Computed values

Task: estimate the PET-OMat-S (machine-learned potential) result for Ag2AuIn4 in C2/m, #12.
Answer: shear modulus (Hill average) 11.05 GPa, Young's modulus (Hill average) 30.50 GPa, Poisson's ratio (Hill average) 0.380, longitudinal speed of sound in a polycrystal 2.586 km/s, transverse speed of sound in a polycrystal 1.137 km/s and elastic Debye temperature 132.1 K

Task: estimate the EAM (force field) result for W2MoCo in R-3m, #166.
Answer: shear modulus (Hill average) 52.18 GPa, Young's modulus (Hill average) 141.9 GPa, elastic constant C11 255.9 GPa, elastic constant C12 133.7 GPa, elastic constant C13 111.3 GPa and elastic constant C33 293.5 GPa

Task: estimate the MACE-MPA-0 (machine-learned potential) result for PbBi2O4 in C2/m, #12.
Answer: shear modulus (Hill average) 19.66 GPa, Young's modulus (Hill average) 51.04 GPa, Poisson's ratio (Hill average) 0.298, longitudinal speed of sound in a polycrystal 2.858 km/s, transverse speed of sound in a polycrystal 1.533 km/s and elastic Debye temperature 189.2 K

Q: What does MACE-MPA-0 (machine-learned potential) give for SbInO3 in Cm, #8?
A: The shear modulus (Hill average) is 15.23 GPa, the Young's modulus (Hill average) is 42.30 GPa, the Poisson's ratio (Hill average) is 0.389, the longitudinal speed of sound in a polycrystal is 3.831 km/s, the transverse speed of sound in a polycrystal is 1.634 km/s and the elastic Debye temperature is 215.7 K.

Q: What does PET-OMat-S (machine-learned potential) give for RbKBa2P2 in P-4m2?
A: The shear modulus (Hill average) is 8.08 GPa, the Young's modulus (Hill average) is 21.76 GPa, the elastic constant C11 is 34.41 GPa, the elastic constant C12 is 23.27 GPa, the elastic constant C13 is 13.07 GPa and the elastic constant C33 is 44.19 GPa.

Task: estimate the MACE-MPA-0 (machine-learned potential) result for CdHgMn2S4 in I-42m, #121.
Answer: shear modulus (Hill average) 13.39 GPa, Young's modulus (Hill average) 36.94 GPa, elastic constant C11 57.88 GPa, elastic constant C12 46.97 GPa, elastic constant C13 45.14 GPa and elastic constant C33 68.07 GPa

Task: estimate the PET-OMAD-S (machine-learned potential) result for La2Sc3GaN6 in Pm, #6.
Answer: shear modulus (Hill average) 78.52 GPa, Young's modulus (Hill average) 200.2 GPa, Poisson's ratio (Hill average) 0.275, longitudinal speed of sound in a polycrystal 6.472 km/s, transverse speed of sound in a polycrystal 3.608 km/s and elastic Debye temperature 508.7 K

Q: What does MACE-MPA-0 (machine-learned potential) give for Ba2Pd2Ag in C2/c?
A: The shear modulus (Hill average) is 15.51 GPa, the Young's modulus (Hill average) is 41.28 GPa, the Poisson's ratio (Hill average) is 0.331, the longitudinal speed of sound in a polycrystal is 2.939 km/s, the transverse speed of sound in a polycrystal is 1.478 km/s and the elastic Debye temperature is 162.8 K.

Task: estimate the PET-OMAD-S (machine-learned potential) result for B2Al3N4P in I-4m2.
Answer: shear modulus (Hill average) 129.4 GPa, Young's modulus (Hill average) 319.1 GPa, elastic constant C11 397.0 GPa, elastic constant C12 37.60 GPa, elastic constant C13 144.2 GPa and elastic constant C33 349.9 GPa

Task: estimate the DFT (PBEsol) result for palladium ditelluride (PdTe2) in Pa-3, #205.
Answer: shear modulus (Hill average) 28.27 GPa, Young's modulus (Hill average) 76.96 GPa, elastic constant C11 131.4 GPa, elastic constant C12 73.03 GPa, elastic constant C44 27.68 GPa and Poisson's ratio (Hill average) 0.361

Task: estimate the MACE-MPA-0 (machine-learned potential) result for ZrMnPd6 in P4/mmm, #123.
Answer: shear modulus (Hill average) 70.94 GPa, Young's modulus (Hill average) 184.7 GPa, elastic constant C11 263.4 GPa, elastic constant C12 77.40 GPa, elastic constant C13 123.3 GPa and elastic constant C33 224.5 GPa

Task: estimate the PET-OMat-S (machine-learned potential) result for Pb4SnS2Se3 in R-3m, #166.
Answer: shear modulus (Hill average) 23.89 GPa, Young's modulus (Hill average) 61.43 GPa, elastic constant C11 78.08 GPa, elastic constant C12 26.43 GPa, elastic constant C13 38.65 GPa and elastic constant C33 66.11 GPa